First-principles data

[DFT-PBE] GaAlO3 [R3c], (11-20) surface, 9.9 Å film: mean distance to the nearest neighbour = 1.869 Å, distance between the film's outermost nuclei = 9.439 Å, shortest distance between two atoms = 1.768 Å
[DFT-PBE] Li2TaNbO6 [R-3], (11-20) surface, 7.8 Å film: mean distance to the nearest neighbour = 1.909 Å, distance between the film's outermost nuclei = 7.146 Å, shortest distance between two atoms = 1.778 Å
[DFT (LDA)] CuAl5, (001) film, about 13 Å thick ({111} on the underlying cubic axes), with Pt for the outermost Al: mean distance to the nearest neighbour = 2.545 Å, height between the outermost atoms = 10.80 Å, distance from a replaced site to the nearest atom of the rest of the film = 2.475 Å
[DFT-PBEsol] 4H-Ag [P63/mmc], (0001) surface, 4.7 Å film: mean distance to the nearest neighbour = 2.873 Å, distance between the film's outermost nuclei = 2.357 Å, shortest distance between two atoms = 2.873 Å
[DFT-PBEsol] wurtzite zinc selenide [P6_3mc], (11-20) face, 8.0 Å film: mean distance to the nearest neighbour = 2.386 Å, distance between the film's outermost nuclei = 6.295 Å, shortest distance between two atoms = 2.365 Å
[DFT-r2SCAN] Pt3Ta [Pmmn], (100) face, 4.6 Å film: mean distance to the nearest neighbour = 2.613 Å, distance between the film's outermost nuclei = 2.592 Å, shortest distance between two atoms = 2.605 Å
[DFT-PBEsol] ThCr2Si2-type Ni2BaAs2, (100) face, 6.1 Å film: mean distance to the nearest neighbour = 2.490 Å, distance between the film's outermost nuclei = 4.614 Å, shortest distance between two atoms = 2.247 Å
[DFT-PBE] SrLaBi [I4/mmm], (100) surface, 7.3 Å film: mean distance to the nearest neighbour = 3.399 Å, distance between the film's outermost nuclei = 6.036 Å, shortest distance between two atoms = 3.241 Å
[DFT-PBEsol] nickel, (110)-oriented slab, about 7 Å thick, with Cu for the outermost Ni: mean distance to the nearest neighbour = 2.446 Å, height between the outermost atoms = 6.124 Å, distance from a replaced site to the nearest atom of the rest of the film = 2.446 Å
[DFT-PBEsol] rhombohedral cadmium metastannate, (0001) face, 10.0 Å film: mean distance to the nearest neighbour = 2.087 Å, distance between the film's outermost nuclei = 7.943 Å, shortest distance between two atoms = 2.042 Å
[DFT-PBEsol] TiTaSi4 [F222], (110) surface, 8.3 Å film: mean distance to the nearest neighbour = 2.506 Å, distance between the film's outermost nuclei = 7.230 Å, shortest distance between two atoms = 2.471 Å
[DFT-PBE] BiSbIBr5, two-dimensional (2D) nanosheet: mean distance to the nearest neighbour = 2.877 Å, height between the outermost atoms = 3.556 Å, lattice constant a = 7.298 Å, lattice constant b = 7.405 Å, mean distance from I to its 2 nearest neighbours = 3.069 Å, mean distance from Br to its 2 nearest neighbours = 2.881 Å